Simulation summary

LAK with a full core hole on r²SCAN geometries run on amorphous InGaZnO4 quenched at 270 K/ps, mean spectrum of 32 random O atoms, defect-free, 1 eV broadening, energy axis calibrated against the measured ZnO peak (remark: such values missed their lab check; a learned potential made the glass) finished: O K-edge onset energy (σ = 0.25 Mb) = 531.77 eV, center of mass of the O K-edge XAS spectrum between 528 and 548 eV = 538.42 eV, energy of the absorption maximum in the single-peaked O K-edge spectrum = 534.2 eV